Computed values

| Compound | Space group | Functional | Result |
|---|---|---|---|
| NaAuSiH6 | P1 | HSE06 | computed E_g (direct) 4.18 eV; computed electronic band gap E_g with SOC included 3.92 eV; computed minimum direct band gap with spin-orbit coupling 4.01 eV |
| RbTiBr5 | Imm2 | HSE06 | computed E_g (direct) 2.99 eV; computed electronic band gap E_g with SOC included 2.88 eV |